We ran the study of adsorption in HSE06 (starting from r²SCAN's structures) on a (001) slab of Ta2Ru8Al7Si [Amm2, no. 38] and found that its adsorption energy of H by HSE06 is -0.95 eV, its adsorption energy of CO by HSE06 is -1.14 eV and its adsorption energy of H less that of CO by HSE06 is 0.19 eV. We ran the study of adsorption in HSE06 (starting from r²SCAN's structures) on a (011) slab of orthorhombic PtGe and found that its adsorption energy of H by HSE06 is -0.30 eV, its adsorption energy of CO by HSE06 is -0.56 eV and its adsorption energy of H less that of CO by HSE06 is 0.27 eV. We ran the study of adsorption in HSE06 (starting from r²SCAN's structures) on a (0001) slab of ZnTa4S8 [P63/mmc, no. 194] and found that its adsorption energy of H by HSE06 is -0.66 eV. When a (001) slab of Ga7BN8 [Cm, no. 8] is calculated with the study of adsorption in HSE06 (starting from r²SCAN's structures) (remark: on one of two sides that nearly tie), the adsorption energy of H by HSE06 is -0.87 eV. We ran the study of adsorption in HSE06 (starting from r²SCAN's structures) on a (11-20) slab of B17N15 [R3m, no. 160] (slab: large) and found that its adsorption energy of H by HSE06 is 0.04 eV. When a (001) slab of MoO3 [P212121, no. 19] is calculated with the study of adsorption in HSE06 (starting from r²SCAN's structures), the adsorption energy of H by HSE06 is -1.04 eV. We ran the study of adsorption in HSE06 (starting from r²SCAN's structures) on a (010) slab of MoAlB MAB phase and found that its adsorption energy of H by HSE06 is -0.75 eV. We ran the study of adsorption in HSE06 (starting from r²SCAN's structures) on a (210) slab of Ge20Si3 [Pm-3n, no. 223] (slab: large) (remark: at this coverage) and found that its adsorption energy of H by HSE06 is -0.67 eV. When a (100) slab of MnSiN2 [Pna21, no. 33] (slab: large) is calculated with the study of adsorption in HSE06 (starting from r²SCAN's structures), the adsorption energy of H by HSE06 is -0.61 eV. We ran the study of adsorption in HSE06 (starting from r²SCAN's structures) on the (011) surface of K2Cu7ZnS6 [Cmm2] and found that its adsorption energy of H by HSE06 is -0.42 eV. We ran the study of adsorption in HSE06 (starting from r²SCAN's structures) on the (001) surface of CuAg5 [P4/mmm] (remark: on one of two sides that nearly tie) and found that its adsorption energy of H by HSE06 is 0.23 eV, its adsorption energy of CO by HSE06 is -0.07 eV and its adsorption energy of H less that of CO by HSE06 is 0.30 eV. We ran the study of adsorption in HSE06 (starting from r²SCAN's structures) on a (0001) slab of Nb3Al2C2 [P63/mmc, no. 194] and found that its adsorption energy of H by HSE06 is -0.42 eV. When a (111) slab of L12 LaPd3 [Pm-3m, no. 221] is calculated with the study of adsorption in HSE06 (starting from r²SCAN's structures), the adsorption energy of H by HSE06 is -0.84 eV, the adsorption energy of CO by HSE06 is -1.40 eV and the adsorption energy of H less that of CO by HSE06 is 0.56 eV. When the (10-10) surface of Zn3MoN4 [P63mc] is calculated with the study of adsorption in HSE06 (starting from r²SCAN's structures), the adsorption energy of H by HSE06 is 0.07 eV. We ran the study of adsorption in HSE06 (starting from r²SCAN's structures) on a (001) slab of W3Al [P4/nmm, no. 129] and found that its adsorption energy of H by HSE06 is 0.02 eV. We ran the study of adsorption in HSE06 (starting from r²SCAN's structures) on the (010) surface of MgCd3O4 [Pmn21] (slab: large) (remark: at this coverage) and found that its adsorption energy of H by HSE06 is -0.68 eV. When the (001) surface of W2ReGa [P4/nmm] is calculated with the study of adsorption in HSE06 (starting from r²SCAN's structures), the adsorption energy of H by HSE06 is -0.69 eV. When the (110) surface of chalcopyrite CuAlS2 [I-42d] is calculated with the study of adsorption in HSE06 (starting from r²SCAN's structures), the adsorption energy of H by HSE06 is 0.89 eV. When a (021) slab of Cu3AsSeS3 [Cm, no. 8] is calculated with the study of adsorption in HSE06 (starting from r²SCAN's structures), the adsorption energy of H by HSE06 is -1.21 eV, the adsorption energy of CH3 by HSE06 is -0.41 eV and the adsorption energy of H less that of CH3 by HSE06 is -0.80 eV. We ran the study of adsorption in HSE06 (starting from r²SCAN's structures) on the (001) surface of Hf2TaC3 [Immm] and found that its adsorption energy of H by HSE06 is -0.13 eV. When the (010) surface of Cu7Ge2 [P21/m] is calculated with the study of adsorption in HSE06 (starting from r²SCAN's structures), the adsorption energy of H by HSE06 is -0.41 eV, the adsorption energy of S by HSE06 is -0.85 eV and the adsorption energy of H less that of S by HSE06 is 0.44 eV. We ran the study of adsorption in HSE06 (starting from r²SCAN+rVV10's structures) on a (101) slab of Rh2SnTe [Pmn21, no. 31] and found that its adsorption energy of H by HSE06 is -0.41 eV. When a (01-120) slab of Sc5Hf5C2N8 [R-3m, no. 166] is calculated with the study of adsorption in HSE06 (starting from r²SCAN's structures), the adsorption energy of H by HSE06 is -0.33 eV. When a (10-1) slab of Cs6InAs3 [P21/m, no. 11] is calculated with the study of adsorption in HSE06 (starting from r²SCAN+rVV10's structures) (remark: at this coverage), the adsorption energy of H by HSE06 is 0.09 eV.